Simulation summary

Within DFT-PBEsol, WMo3N4 (P63mc) is found to have a volume of 9.8 Å³/atom.

Al₆Ga₃CdHg₃Pd₃Ir₈ (Pmm2) was studied in DFT-PBEsol, where its density equals 13.68 g/cm³, its energy above competing phases equals 9 meV/atom and its states at Fermi level equals 0.27 per eV per atom.

AlGe₂As (Pmn2₁) was studied in r2SCAN+rVV10, where its volume equals 22.9 Å³/atom.

Within DFT-HSE06, SiAs₂O₅ (Cmc2₁) is found to have a calculated least direct gap of 5.84 eV and a calculated band gap with spin-orbit coupling of 5.61 eV.

A neutral N vacancy in Be4TiN4 (C2/c) was studied in DFT-r2SCAN, where its change of the net moment by a vacancy equals 1 μB.

TiGeO4 (Cmmm) was studied in DFT-r2SCAN, where its net magnetic moment equals 0.00 μB/atom.

VTlO₃ (Pbcm) was studied in r2SCAN+U+rVV10, where its density equals 6.25 g/cm³. In experiments on VTlO3 (Pbcm), the density is 6.09 g/cm³ (290 K).

Within r2SCAN+rVV10, TeSe5 (C2) is found to have a volume of 27.9 Å³/atom.

PtFeP₆ (C2/m) (temperature: 1600) was studied in PET-MAD, by classical dynamics, where its mean linear thermal expansion from 300 K to 1600 K in dynamics under a universal potential equals 7.5 10⁻⁶/K.

Within DFT-r2SCAN, Ti₁₄Na₃N₁₈ (P3̄1m) is found to have a formation energy of -1.64 eV/atom.

Within DFT-r2SCAN, the (100) face of Ir₃Ga₂Se₄ (P2₁/c) is found to have a surface energy of 0.87 J/m2.

In₁₇N₁₂ (R3m) was studied in r2SCAN+rVV10, where its mean surface energy of the equilibrium shape equals 0.80 J/m², its share of the equilibrium shape on its main form of face equals 59 %, its flatness of the equilibrium shape equals 2.7, its elongation of the equilibrium shape equals 1 and its formation energy of a 5 nm particle equals 0.041 eV per atom.

Within r2SCAN+rVV10, Bi₅Se₈ (R3̄m) is found to have a density of 7.43 g/cm³, an energy above competing phases of 53 meV/atom, a cohesive energy of 3.01 eV/atom and a states at Fermi level of 0.32 per eV per atom.

Within DFT-r2SCAN, the (101) surface of RhPO4 (Pnma) is found to have a surface energy of 1.26 J/m2.

Within r2SCAN+rVV10, InCaN (P4/nmm) is found to have a formation energy of -0.73 eV/atom.

Within r2SCAN0, ScMg₁₅BiSi₇O₃₂ (Cm) is found to have a volume of 9.7 Å³/atom.

SnIr₂Ti₂S (I4̄2d) was studied in DFT-r2SCAN, where its net magnetic moment equals 0.00 μB/atom.

The (011̄2) face of ThCeO₄ (R3̄m) was studied in DFT-r2SCAN, where its ionization energy equals 6.25 eV.

Within DFT-HSE06, V₇BiBa₁₂O₃₂ (Cm) is found to have a calculated band gap of 4.15 eV.

MgCa₄Te₃Se₂ (Immm) was studied in DFT-r2SCAN, where its density equals 4.19 g/cm³, its energy above competing phases equals 46 meV/atom and its cohesive energy equals 4.06 eV/atom.

Al₂Ag₆Ni (I4/mmm) was studied in DFT-r2SCAN, where its density equals 8.90 g/cm³, its energy above competing phases equals 30 meV/atom, its cohesive energy equals 3.39 eV/atom and its states at Fermi level equals 0.25 per eV per atom.

Within DFT-r2SCAN, the (210) face of TiBa₂GeO₆ (Fm3̄m) is found to have a surface energy of 0.83 J/m2.

Within DFT-r2SCAN, ScTa5O14 (C2) is found to have a net magnetic moment of 0.00 μB/atom.

The (101̄7) face of YCsS₂ (R3̄m) was studied in r2SCAN+rVV10, where its surface energy equals 0.53 J/m2.

Within r2SCAN+rVV10, Li2Si4O9 (Pbcn) is found to have a volume of 12.0 Å³/atom.

Al₂TiGe (Pmma) was studied in DFT-r2SCAN, where its formation energy equals -0.27 eV/atom.

The (210) face of A15 Nb₃Sb was studied in DFT-r2SCAN, where its work function equals 4.11 eV.

Within DFT-r2SCAN, the (321) face of Ni₃Hf₃Sb₄ (I4̄3d) (spin polarization neglected) (remark: perhaps lowered by a distortion) is found to have a surface energy of 1.39 J/m2.

CuLa₄Sb₄ (P4̄3m) (compare: mixture) was studied in RPBE against the same mixture relaxed again, where its energy in RPBE above the mixture of its competing phases equals 30 meV per atom.

Ba4Pd4H (Pmm2) (no spin) was studied in DFT-r2SCAN, where its density equals 6.46 g/cm³, its cohesive energy equals 3.49 eV/atom and its states at Fermi level equals 0.586 per eV per atom.

Within r2SCAN+rVV10, Sb3Te2S2 (C2/m) is found to have a volume of 29.6 Å³/atom.

CdSe (Fm-3m) was studied in DFT-HSE06, where its net magnetic moment equals 0.00 μB/atom.